DFT results

| compound | functional | ΔrS(298 K, 1 bar) [J/(mol K)] | zero-point energy correction to the reaction enthalpy [kJ mol⁻¹] |
|---|---|---|---|
| HfCl3I + HI → HfCl2I2 + HCl (gas-phase protonolysis) | ωB97X-D3(BJ) | -2.0 | 2.2 |
| the gas-phase abstraction Hf(N(CH3)2)3Cp + OH → Hf(CH3NCH2)(N(CH3)2)2Cp + H2O | ωB97X-D3(BJ) | -1.0 | 0.4 |